NiO(100), initially unterminated, after 0.7 O/nm² were exchanged for 2 Cl each, removal of one surface atom as NiCl2(g), surface unit cell of 1.38 nm² by r2SCAN+rVV10 (remark: not checked against measurements; an upper bound) → lowest-energy removal cost among the sites examined, any ligands taken off the surface 4.81 eV
amorphous organosilicate dielectric (SiCOH) averaging 0.33 methyl groups per silicon atom (simulated as Si30C10O55H30), reaction Si-CH3 + HCl → Si-Cl + CH4 of one molecule with one Si-CH3 bond, at the bond with the lowest TS energy found by PBE0-D3(BJ) on r2SCAN+rVV10 geometries (remark: barely checked against measurements; the glass is a bond-switching model; probably about 0.2 eV too low, to judge by coupled cluster on molecules) → activation energy relative to the molecule's lowest-energy state next to the bond 2.02 eV
bare MgO(100) slab, etch step PF3(g) → F (on 2 Mg) + PF2 (on 2 Mg and 1 O) (PF3 breaking its P-F bond), 1.41 nm² supercell by rev-vdW-DF2//r2SCAN+rVV10 (remark: not checked against measurements; the product is barely a minimum) → ΔE_rxn from isolated reactants to product -0.19 eV
Co–Cu pair (neutral atoms, isolated), lowest-energy electronic solution found, head-on encounter, energy as E_CM by scalar-relativistic Hartree-Fock (remark: not checked against measurements) → r_min at 3 eV 1.814 Å, r_min at 10 eV 1.510 Å, r_min at 30 eV 1.237 Å, r_min at 100 eV 0.963 Å, r_min at 300 eV 0.736 Å, r_min at 1000 eV 0.527 Å
[Ti(OH)3(H2O)3]⁺(aq), octahedral coordination, spin singlet by ωB97M-V/SMD//B3LYP-D4 with 12 explicit outer waters → avg. total IAO charge on outer H₂O 0.43 e
beta-Si3N4 (P63/m), interstitial H next to interstitial O, net spin 1 μB at charge -2 and 0 μB at charge -3, in a metastable form at charge -2 by HISS (remark: one charge is never the lowest (negative U); the pair isn't bound at some charges; such values missed their lab check) → luminescence band width at 0 K for capture of an electron by the defect with charge -2 0.82 eV, 0 K emission peak width (FWHM) for capture of a VBM hole by the -3 charge state 0.66 eV
oxygen vacancy with 2 adjacent Hf replaced by 2 La near the interface between amorphous HfO2 and amorphous In2O3, in the amorphous HfO2, 5.4 Å away from interface 1 by HSE06 (remark: one site in one model; shallow levels aren't counted) → preferred charge state for a Fermi level at the valence band top of amorphous In2O3 2 e, most stable charge state when E_F lies at the CBM of a-In2O3 0.00 e
3C-SiC (space group F-43m) doped with 1.5×10²¹ cm⁻³ P occupying 3.12% of the Si sites, without spin-orbit coupling, periodic arrangement of neutral dopant atoms, undoped bulk r2SCAN cell dimensions by HSE06 on r2SCAN geometries (remark: not checked against measurements) → Fermi-surface band velocity as a fraction of the undoped band's, corrected for folding by the dopant superlattice 1, Fermi-surface spectral weight of the unfolded band 98 %, P-projected weight of the band at E_F 5.2 %, site-projected band weight at the Fermi surface (replaced atom, before doping) 2.2 %